Calculated properties

* clean bixbyite-type In2O3(111), etch step *OH + *OH → *O + H2O(g) (H2O forming from OH and a neighbouring OH; once the site has reacted with 2 HF), cell area 1.78 nm²: RPBE//r²SCAN+rVV10 (remark: not checked against measurements; a better way to the gas may need less; the initial surface may have a lower form) overall barrier (largest rise from any state to a later one, desorption included) 1.99 eV
* P atom inserted into amorphous Ru72B28, initially placed in the largest voids and relaxed, averaged over sites: PBEsol on r²SCAN geometries (remark: not checked against measurements; a learned potential made the glass; some hops end in hardly any well) solution energy at the easiest hop's saddle (against bulk P) 0.57 eV
* amorphous In-Ga-Zn oxide (In:Ga:Zn = 3:2:1), O atom (bonded to 3 In and 1 Ga at 1.85 to 2.43 Å), defect-free, quenched sample 6: DFT-r2SCAN (remark: such values missed their lab check; a learned potential made the glass) quadrupole coupling C_Q of ¹⁷O -2.80 MHz, field-gradient asymmetry η 0.42
* amorphous phase of In-Ga-Zn-O with 1:1:2 cation stoichiometry, Zn atom (bonded to 4 O; 3.63 Å from the defect) at an O vacancy (charge +2; the missing O was bonded to 2 In, 1 Ga and 1 Zn; nearest metals In at 2.3 Å, Zn at 2.5 Å, Ga at 2.8 Å, In at 2.8 Å and Ga at 3.0 Å): DFT-r2SCAN (remark: such values missed their lab check; a learned potential made the glass) quadrupole coupling C_Q of ⁶⁷Zn -16.7 MHz, field-gradient asymmetry η 0.52
* silicon in Fd-3m, Cu_Si at the 30° Shockley partial, Burgers vector 1/6⟨112⟩, line along ⟨110⟩, glide plane (111), core structure: glide set, with its core atoms paired along the line, one defect per 15.4 Å of line: DFT-r2SCAN distance from Cu to its nearest atom (at the core, charge -1) 2.30 Å, Löwdin charge of Cu (at the core, charge -1) 0.77 e, distance of its best site from the core's centre (charge -1) 2.0 Å, excess Voronoi volume of its best site in the clean core (charge -1) 8.2 %
* quartz (silica) in P3_221, complex of F at the O position and Sn at the Si position (FO–SnSi), total magnetic moment 1 μB for q = 0 and 0 μB for q = -1, metastable configuration at q = 0: DFT-HSE06 (remark: it has rearranged away from the named sites; such energies were too low in their lab check) vertical emission energy if radiative (electron capture at charge 0) 1.99 eV, vertical photoionization energy (electron release from charge -1) 4.99 eV, vertical emission energy if radiative (hole capture at charge -1) 2.84 eV, vertical photoionization energy (hole release from charge 0) 5.83 eV
* BAs in F-43m, interstitial Li at the B core of the 30° Shockley partial, Burgers vector 1/6⟨112⟩, line along ⟨110⟩, glide plane (111), core structure: glide set, with its core atoms paired along the line, one defect per 13.5 Å of line: DFT-r2SCAN (remark: this method missed its lab check in Si; the clean dislocation would itself be charged; includes the potential of a charged line, which depends on the cell) binding energy to the dislocation (positive if they attract, charge +1) 1.02 eV
* the reaction SiCl4* → SiCl3* + Cl* on Si-terminated CoSi2(111) precovered with 16.1 Si per nm², 1.12 nm² cell: optB88-vdW//rev-vdW-DF2 (remark: the same calculation in rev-vdW-DF2 missed its lab check on clean surfaces' barriers; it binds differently on the clean surface) energy of the transition state less that on the clean surface, both relative to the gas -0.34 eV
* bare Pd(111) substrate, ordered monolayer of the phosphonic acid C8H19O3P (R-PO(OH)2 → RPO3H* + ½ H2, R = octyl): optB88-vdW on rev-vdW-DF2 geometries (remark: not checked against measurements; r2SCAN+rVV10's magnetism here may be an artefact; a small difference, which magnifies errors) reaction energy per added molecule (on going from 4.36 to 5.09 per nm², negative if favourable) -1.2 eV
* Y on Ru's site in amorphous Ru46W28N26, mean over sites: DFT-r2SCAN (remark: not checked against measurements; a learned potential made the glass; the glass settled further at some sites; only 2 sites gave a value) substitution energy (against bulk Y and bulk Ru) -0.37 eV
* 2H-aluminum nitride, complex of Mg at the Al position and a vacancy on the Al sublattice (MgAl–VAl), charge -1, spin 3/2, about Cs symmetry, nucleus: N with 2 Al at 1.83 Å and 1 Mg at 2.02 Å, with the most spin: r²SCAN on HSE06 geometries quadrupole coupling eQVzz/h of ¹⁴N 5.51 MHz, net spin on the atom (in its Voronoi cell) 0.790 electrons
* amorphous Ga2O3, O atom (bonded to 3 Ga; 2.68 Å from the defect) at interstitial H (charge +1; as a hydroxyl; nearest metals Ga at 2.3 Å, Ga at 2.4 Å, Ga at 2.7 Å, Ga at 2.7 Å and Ga at 3.0 Å): DFT-r2SCAN (remark: such values missed their lab check; a learned potential made the glass) quadrupole coupling C_Q of ¹⁷O 5.60 MHz, field-gradient asymmetry η 0.13